Calculated properties

cubic platinum (Pt) [Fm-3m], free-standing [110] nanowire (d = 1.95 nm), 55-atom repeat unit by RPBE on rescaled PBEsol geometries (remark: not checked against measurements) => excess energy over the bulk crystal (0 K) 0.289 eV/atom, excess energy per nominal surface area (0 K) 1.45 J/m²
cubic niobium (Nb) [Im-3m], unsupported (110) film with a thickness of 0.94 nm, made, 4-layer slab by RPBE on rescaled r2SCAN geometries (remark: not checked against measurements) => excess energy over the bulk crystal (0 K) 0.470 eV/atom, excess energy per nominal surface area (0 K) 1.91 J/m²